Calculations on the gas-phase dissociative electron attachment e⁻ + TiCp2 → TiCp + Cp⁻ with ωB97M-V//ωB97X-D3(BJ) (remark: not checked against measurements; a ground state's spin is unsure) yield a thermochemical threshold energy at 0 K of 3.09 eV.
Calculations on the gas-phase dissociative ionization e⁻ + BH2Me → BHMe⁺ + H + 2 e⁻ with B2GP-PLYP-D3(BJ)//ωB97X-D3(BJ) (remark: not checked against measurements) yield a thermochemical threshold energy at 0 K of 11.30 eV.
Calculations on the gas-phase dissociative electron attachment e⁻ + SiEtF3 → SiEtF2 + F⁻ with r2SCAN-D4//ωB97X-D3(BJ) (remark: not checked against measurements) yield a thermochemical threshold energy at 0 K of 3.59 eV.
With PBE0-D3(BJ)//ωB97X-D3(BJ), we obtain for the gas-phase dissociative electron attachment e⁻ + Ni(dmamp) → Ni⁻ + dmamp (dmamp: 1-dimethylamino-2-methyl-2-propoxo) (remark: not checked against measurements; the double hybrid and the other functionals disagree) a thermochemical threshold energy at 0 K of 2.41 eV.
With PBE0-D3(BJ)//ωB97X-D3(BJ), we obtain for the appearance of O⁺ from gaseous SeO$_{2}$Br$_{2}$ under electron impact (co-products: SeOBr$_{2}$ + 2 e⁻) (remark: not checked against measurements) a thermochemical threshold energy at 0 K of 16.03 eV.
Calculations on the gas-phase ion-pair formation e⁻ + ReBr4 → ReBr3⁺ + Br⁻ + e⁻ with r2SCAN-D4//ωB97X-D3(BJ) (remark: not checked against measurements) yield a thermochemical threshold energy at 0 K of 7.38 eV.
Calculations on the gas-phase dissociative ionization e⁻ + SiClBr3 → SiBr3⁺ + Cl + 2 e⁻ with B2GP-PLYP-D3(BJ)//ωB97X-D3(BJ) (remark: not checked against measurements) yield a thermochemical threshold energy at 0 K of 11.99 eV.
Calculations on the gas-phase dissociative ionization e⁻ + CH3C≡CH → C2H⁺ + CH3 + 2 e⁻ (parent molecule: propyne) with ωB97M-V//ωB97X-D3(BJ) yield a thermochemical threshold energy at 0 K of 17.01 eV.
With ωB97M-V//ωB97X-D3(BJ), we obtain for the gas-phase ion-pair formation e⁻ + RuCpH(CO)2 → RuH(CO)2⁺ + Cp⁻ + e⁻ (remark: not checked against measurements) a thermochemical threshold energy at 0 K of 10.08 eV.
Calculations on the process e⁻ + BF$_{3}$(OH$_{2}$) → BF$_{3}$⁻ + H$_{2}$O (DEA, gas phase) with CCSD(T)//ωB97X-D3(BJ) (remark: not checked against measurements) yield a thermochemical threshold energy at 0 K of 0.92 eV.
Calculations on the gas-phase dissociative electron attachment e⁻ + Se(NH2)(NEtMe) → Se(NH2)⁻ + NEtMe with r2SCAN-D4//ωB97X-D3(BJ) (remark: not checked against measurements) yield a thermochemical threshold energy at 0 K of 0.43 eV.
With PBE0-D3(BJ)//ωB97X-D3(BJ), we obtain for the gas-phase dissociative ionization e⁻ + Al(EtCp)Me2 → Al(EtCp)Me⁺ + CH3 + 2 e⁻ (remark: not checked against measurements) a thermochemical threshold energy at 0 K of 8.06 eV.
Calculations on the gas-phase dissociative ionization e⁻ + MoHCl4 → MoCl4 + H⁺ + 2 e⁻ with CCSD(T)//ωB97X-D3(BJ) (remark: not checked against measurements) yield a thermochemical threshold energy at 0 K of 14.94 eV.
With B2GP-PLYP-D3(BJ)//ωB97X-D3(BJ), we obtain for the appearance of Cl⁺ from gaseous SiClI$_{3}$ under electron impact (co-products: SiI$_{3}$ + 2 e⁻) (remark: not checked against measurements) a thermochemical threshold energy at 0 K of 17.09 eV.
With ωB97M-V//ωB97X-D3(BJ), we obtain for the gas-phase dissociative electron attachment e⁻ + TaF5(OMe2) → TaF5⁻ + Me2O (remark: not checked against measurements) a thermochemical threshold energy at 0 K of -0.05 eV.
With r2SCAN-D4//ωB97X-D3(BJ), we obtain for the gas-phase dissociative ionization e⁻ + Si(SiMe3)F3 → SiF3 + SiMe3⁺ + 2 e⁻ (remark: not checked against measurements) a thermochemical threshold energy at 0 K of 9.77 eV.
Calculations on the dissociative attachment of a free electron to TeOBr$_{2}$ (gas phase, products TeBr$_{2}$⁻ and O) with PBE0-D3(BJ)//ωB97X-D3(BJ) (remark: not checked against measurements) yield a thermochemical threshold energy at 0 K of 0.74 eV.
With B2GP-PLYP-D3(BJ)//ωB97X-D3(BJ), we obtain for the dissociative attachment of a free electron to PdO$_{2}$ (gas phase, products PdO⁻ and O) (remark: not checked against measurements; a ground state's spin is unsure; spin-contaminated) a thermochemical threshold energy at 0 K of 1.00 eV.
With r2SCAN-D4//ωB97X-D3(BJ), we obtain for the gas-phase ion-pair formation e⁻ + Ir(MeCp)(chd) → Ir(MeCp)⁻ + chd⁺ + e⁻ (chd: 1,3-cyclohexadiene) (remark: not checked against measurements) a thermochemical threshold energy at 0 K of 11.39 eV.
With ωB97M-V//ωB97X-D3(BJ), we obtain for the gas-phase dissociative ionization e⁻ + ZrCpH2 → ZrCpH⁺ + H + 2 e⁻ (remark: not checked against measurements) a thermochemical threshold energy at 0 K of 8.98 eV.
With B2GP-PLYP-D3(BJ)//ωB97X-D3(BJ), we obtain for the gas-phase dissociative electron attachment e⁻ + Ni(CO)3(NCMe) → Ni(CO)2(NCMe)⁻ + CO (NCMe: acetonitrile) (remark: not checked against measurements) a thermochemical threshold energy at 0 K of 1.24 eV.
With PBE0-D3(BJ)//ωB97X-D3(BJ), we obtain for the gas-phase dissociative electron attachment e⁻ + ZrCp(OH) → Zr(OH)⁻ + Cp (remark: not checked against measurements) a thermochemical threshold energy at 0 K of 4.10 eV.
With PBE0-D3(BJ)//ωB97X-D3(BJ), we obtain for electron-impact cracking of CF$_{3}$COF gas to CF$_{3}$CO⁺ + F + 2e⁻ (parent molecule: trifluoroacetyl fluoride) a thermochemical threshold energy at 0 K of 13.74 eV.
With CCSD(T)//ωB97X-D3(BJ), we obtain for the gas-phase ion-pair formation e⁻ + BCl3(NCMe) → BCl2(NCMe)⁺ + Cl⁻ + e⁻ (NCMe: acetonitrile) (remark: not checked against measurements) a thermochemical threshold energy at 0 K of 6.53 eV.